First-principles data

ordered CaAl1.5Ga2.5 (space group Pm, No. 6)
functional: HSE12+SOC
remark: doubtful: it includes the strain energy of another functional's geometry
configurational energy (C222 ordering taken as zero): 22.77 meV per atom